HfLiCsSe3 in Cmcm was studied in r²SCAN+rVV10, where its electron density of states mass equals 1.8 m_e, its effective density of conduction states at 300 K equals 6.1e+19 per cm³, its distance to the next conduction band equals 0.09 eV, its hole mass equals 0.46 m_e, its hole density of states mass equals 0.78 m_e and its effective density of valence states at 300 K equals 1.7e+19 per cm³.

Within DFT (r2SCAN), Nd3Zn11 in Immm is found to have an electrons per atom (filled shells, Nd 5d) of 3.1, a band centre from the Fermi level (filled shells, Nd 5d) of -2.05 eV, an electrons per atom (filled shells, Zn 3d) of 10 and a band centre from the Fermi level (filled shells, Zn 3d) of -7.42 eV.

Ba5YSe6 in C2/m was studied in r²SCAN+rVV10, where its states at the Fermi level equals 0.23 per eV per atom.

Within DFT (r2SCAN), RhFeCaGe2 in I-4m2 is found to have an electrons per atom (filled shells, Ge 4p) of 3.3 and a band centre from the Fermi level (filled shells, Ge 4p) of -3.35 eV.

Within DFT (r2SCAN), V3C2P in P63/mmc is found to have a volume of 10.3 Å³ per atom.

Pu2CeRb3O9 in Cm was studied in DFT (r2SCAN), where its energy above hull equals 51 meV/atom, its cohesive energy equals 5.32 eV/atom, its density equals 6.87 g/cm³ and its formation energy with spin-orbit coupling equals -2.827 eV/atom.

Ba2GeSi3 in Fmmm was studied in DFT (r2SCAN), where its electrons per atom (filled shells, Si 3p) equals 3.2 and its band centre from the Fermi level (filled shells, Si 3p) equals -3.40 eV.

Within r²SCAN+rVV10 shifted to the HSE06 gap, IrAsBr2 in P3m1 is found to have a calculated onset above band gap of 0.55 eV, an onset of direct absorption at 10 per μm of 3.00 eV, a direct absorption at 589 nm of 0.00 per μm and an efficiency of an ideal solar cell 0.5 μm thick by direct absorption of 5.3 %.

trinickel silicide (Ni3Si) in P63/mmc was studied in DFT (r2SCAN), where its states at the Fermi level equals 0.49 per eV per atom.

WNa6P4 in P63mc was studied in DFT (r2SCAN), where its hole mass (in the ab plane) equals 2.8 m_e and its hole mass (along c) equals 1.9 m_e.

NpBa2RbO5 in Immm was studied in DFT (r2SCAN), where its calculated least direct gap equals 1.07 eV and its calculated band gap with spin-orbit coupling equals 0.81 eV.

Ag2SrSiF8 in P2/m was studied in DFT (r2SCAN), where its electron effective mass equals 0.61 electron masses.

Within r²SCAN with spin–orbit coupling, Ti2Ca3O7 in I4/mmm is found to have a valence spin splitting of 0.00 meV, a valence spin splitting coefficient α of 0.00 eV Å, a conduction spin splitting of 0.00 meV and a conduction spin splitting coefficient α of 0.00 eV Å.

rhombohedral NiPrO3 was studied in r²SCAN+U (remark: metallic, and in good metals electrons carry most of the heat), where its bulk over shear modulus equals 2.10, its longitudinal sound speed equals 6.34 km/s, its transverse sound speed equals 3.42 km/s, its mean sound speed equals 3.82 km/s, its Debye temperature equals 509 K and its minimum lattice thermal conductivity equals 1.5 W/(m K).

Within DFT (r2SCAN), MnPS in Pmn21 is found to have a shear modulus of 40.2 GPa, a Young's modulus of 99.0 GPa, a Poisson ratio of 0.23, a density of 3.75 g/cm³, a hydrostatic bulk modulus of 60.2 GPa and a universal anisotropy index of 0.28.

Within DFT (r2SCAN), ZnPt5As in P4/mmm is found to have a volume of 15.7 Å³ per atom.